In on W's site in amorphous WSi2, mean over sites by RPBE on r²SCAN geometries (remark: not checked against measurements; a learned potential made the glass; some hops differ from the host atom's; only 2 sites gave a value; sites were chosen for an easy hop of the host's atom) -> binding energy to a neighboring W vacancy (positive = attractive) 0.46 eV
bare β-Si3N4(0001), intact adsorbed AlMe2(OiPr), coverage 0.67 per nm² by r²SCAN on r²SCAN+rVV10 geometries (remark: the surface is metastable, as it has a lower form; at best metastable, as a reacted form is lower) -> change in vacuum level on adsorption (after minus before) -1.28 eV